- NbPd9Au2 in I4/mmm: MACE-MPA-0 (machine-learned potential) mean atomic volume 16 Å^3/atom